Calculated properties

crystal  space group  case  method  remark  result
(111) surface of germanium with one H atop every top-layer Ge atom  -  etch step (*Ge)3Ge(NH2) + HCl(g) → (*Ge)2GeCl(NH2) + *GeH (HCl breaking the Ge-Ge back bond), 1.25 nm² supercell  rev-vdW-DF2//r²SCAN+rVV10  r2SCAN+rVV10 missed its lab check on barriers; a higher saddle may lie on the way  reaction barrier with respect to the adsorbed reactant 1.90 eV; TS energy relative to separated reactants 1.23 eV; reverse reaction barrier 0.89 eV
INT1 for aqueous H₂O₂-mediated Sn–O cleavage in Sn(OH)–OSnOH (SnO cluster model), with the O–O bond of H₂O₂ unbroken  -  3 further explicit waters, etchant at 1 mol/L, a path on which the metal first binds the new group; at this point: with the bond whole and a new group other than water on the metal  ωB97M-V/SMD//B3LYP-D4  -  Sn–O(leaving group) Wiberg bond index 0.45; IAO charge on the central Sn atom 1.08 e; IAO charge q(O) of the leaving atom -0.87 e
a shorted capacitor of polar (Pca21) Hf0.5Zr0.5O2 (001) between Mo(110) electrodes  -  8 cation planes thick, ordered alloy, bcc Mo strained to fit the film, abrupt single-domain model, polarization counted from cubic fluorite, with W in place of the metal of the electrode's first plane at its top interface, polarized toward the top interface  TASK on r²SCAN+rVV10 geometries  not checked against measurements  top-interface electron Schottky barrier shift with respect to the unmodified interface 0.55 eV
4H-SiC  P63mc  As on Si's site next to F on C's site, 4H polytype, charge +1, spin 1/2, on the hexagonal site of Si and the quasi-cubic site of C, about C1 symmetry, nucleus: Si with 4 C at 1.88 to 1.90 Å, 3.11 Å from the atom with the most spin  PBEsol on HSE06 geometries  the isotropic part lacks core polarization  isotropic part of the ²⁹Si hyperfine tensor -27.5 MHz; anisotropic ²⁹Si hyperfine constant b (A∥ = a + 2b) -1.94 MHz
alpha-Al₂O₃  R3̄c  substitutional C impurity at the Al site neighboring an Al-site vacancy, charge 0, spin 1, about C1 symmetry, nucleus: C with 3 O at 1.28 to 1.29 Å, part of the defect, 6.87 Å from the atom with the most spin  r²SCAN on HSE06 geometries  the ground state is unsure; in a test radical the isotropic part was over 25% off the all-electron value  A_iso(¹³C) -0.02 MHz; ¹³C anisotropic hyperfine parameter b (A∥ = a + 2b) 0.31 MHz
gaseous Te(NH2)(OtBu)  -  name: amido(tert-butoxo)tellurium  binary-encounter-Bethe (BEB) theory on G0W0 levels//ωB97X-D3(BJ)  not checked against measurements  total ionisation cross section σ_ion for 8 eV electrons 0.0295 Å²; total ionisation cross section σ_ion for 10 eV electrons 0.685 Å²; total ionisation cross section σ_ion for 12 eV electrons 1.70 Å²; total ionisation cross section σ_ion for 15 eV electrons 4.04 Å²; total ionisation cross section σ_ion for 20 eV electrons 8.77 Å²; total ionisation cross section σ_ion for 30 eV electrons 15.5 Å²
bilayer of WSiGeN4 (N-Si-N-W-N-Ge-N from the bottom) sliding from AbBcBbA BaAcAaB to AbBcBbA CbBaBbC stacking  -  site letters run upward through the stack, cations lowercase and anions uppercase  r²SCAN+rVV10  not checked against measurements  size of the electrostatic potential jump across an isolated WSiGeN₄ layer strained to this lattice 0.501 V; change in the electrostatic potential rise from the vacuum below to the vacuum above 88.8 mV; switchable vertical polarization in 2D (half the absolute difference in areal dipole density between the two states) 0.393 pC/m; interlayer binding energy (in AbBcBbA BaAcAaB stacking) 30.41 meV/Å²; sliding barrier (out of AbBcBbA BaAcAaB stacking) 45.69 meV per unit cell; sliding barrier per area (out of AbBcBbA BaAcAaB stacking) 6.085 meV/Å²
amorphous Ga-Zn mixed oxide with a molar Ga-to-Zn ratio of 5:1  -  O atom (bonded to 2 Ga and 1 Zn at 1.83 to 1.95 Å), pristine, quenched model 7  LAK on r²SCAN geometries  such values missed their lab check; a learned potential made the glass  ¹⁷O NMR quadrupolar coupling parameter C_Q 4.85 MHz